First-principles data

We ran BEEF-vdW on the (100) facet of palladium telluride (Pd₃Te₂) (Cmcm) (3.9 Å thin film) (remark: doubtful: it includes the strain energy of another functional's geometry) and found that its γ_surf is 0.38 J m⁻².

When the (101̄0) facet of YNi₂In intermetallic (P6₃/mmc) (11.3 Å thin film) is calculated with r2SCAN+rVV10, the DOS near EF (about ±0.2 eV) is 0.675 states/eV per atom.

When the (111) surface of Cs2NpBr6 (Fm-3m) (12.7 Å film) is calculated with HSE06, the largest local spin magnetic moment μ_spin is 2.950 Bohr magnetons.

We ran PBEsol on a neutral P vacancy (next to 6 Pd and 3 Sc) in ScPdP (P31m) (27-atom cell, from the pure elements) and found that its ΔEf is 2.10 eV.

When a neutral Pd vacancy defect in platinum palladium germanide (Pt₂PdGe) (Fmmm) (vs. pure elements, 32 atoms/cell) is calculated with optB88-vdW (remark: doubtful: it includes the strain energy of another functional's geometry), the ΔEf is 0.49 eV.

We ran r2SCAN on the (110) facet of Ag₂HgGeSe₂Te₂ (Fmm2) (9.2 Å thin film) and found that its γ_surf is 0.27 J m⁻².

When a neutral H interstitial in PH₄Br (P4/nmm) (48-site supercell) is calculated with r2SCAN+D3(BJ), the net spin magnetisation per cell is 1 Bohr magnetons.

We ran MACE-MPA-0 (machine-learned potential) on Pd₂Cu₂Sn intermetallic (C2/m) and found that its bulk modulus is 119 GPa.

We ran r2SCAN on a neutral Cs antisite on the K site in Cs₄KCuO₂Se (P4/mmm) (vs. pure elements, 36 atoms/cell) and found that its ΔEf is 0.03 eV.

We ran HSE06 on Hf₃In₅ intermetallic (Cmmm) and found that its computed bandgap energy is 0.00 eV.

When barium tungsten oxide (Ba₂WO₅) (Pnma) is calculated with rVV10 (remark: doubtful: it includes the strain energy of another functional's geometry), the E_form is -2.93 eV per atom.

When the (100) facet of YHOSe (P2₁/m) (20.6 Å thin film) is calculated with PBEsol, the γ_surf is 0.52 J m⁻².

When Ge at the S position in hexagonal GaS (1 of 16 replaced) is calculated with TM (remark: doubtful: it includes the strain energy of another functional's geometry), the substitution energy E_sub is 3.43 eV.

We ran HSE06 on S at the Te position (site 1 of 2) in tin telluride (SnTe₂) (P6₃mc) (1 of 16 replaced) (remark: doubtful: it includes the strain energy of another functional's geometry) and found that its substitution energy E_sub is -0.14 eV.

We ran HSE06 on rock-salt InAs (Fm-3m) (remark: doubtful: it includes the strain energy of another functional's geometry) and found that its E_form is -0.09 eV per atom. Measurements on InAs (F-43m) find a formation enthalpy of -58.6 kJ/mol (298 K).

We ran PBEsol on the (110) surface of HfWO4 (I41md) (9.6 Å film) and found that its DOS near EF (about ±0.2 eV) is 0.283 states/eV per atom.

When Pt4PdCu4 (I4/mmm) is calculated with AM05, the DOS near EF (about ±0.4 eV) is 0.834 states/eV per atom.

When a neutral Ba vacancy defect (site 2 of 2) in barium titanium lead oxide (Ba₃Ti₂PbO₉) (P3̄m1) (30-site supercell) is calculated with r2SCAN, the computed largest energy gap near the Fermi level is 1.971 eV and the computed E_LUMO − E_HOMO is 0.000 eV.

When a neutral O vacancy defect (site 2 of 3) in MgSO₄ (Pmn2₁) (vs. pure elements, 24 atoms/cell) is calculated with HSE06, the ΔEf is 2.77 eV.

We ran LDA on the (100) facet of lead mercury sulfide (Pb₂HgS₃) (C2/m) (6.0 Å thin film) and found that its ionization potential (IP) is 4.74 eV.

We ran r2SCAN on the (101̄0) facet of scandium silver germanide (ScAgGe) (P6̄2m) (7.9 Å thin film) and found that its work function φ is 3.72 eV.

When the (112̄0) facet of titanium cobalt sulfide (Ti₃CoS₆) (R3̄) (8.6 Å thin film) is calculated with r2SCAN (remark: doubtful), the magnetization M is 0.11 Bohr magnetons per atom.

We ran PBEsol on a neutral Co interstitial in cobalt iridium silicide (CoIrSi₄) (P4/mmm) (vs. pure elements, 24 atoms/cell) and found that its ΔEf is -0.41 eV.

We ran PBEsol on strontium calcium hafnium oxide (SrCa₅HfO₈) (Immm) and found that its volume is 14.7 Å3/atom.